Calculated properties

AlBiO$_4$ (space group P3$_1$21, No. 152) by PBEsol → ΔE relative to P3221 0.00 meV/atom
alpha-quartz GeO$_2$ by PBE+D3 → ΔE relative to P3221 0.00 meV/atom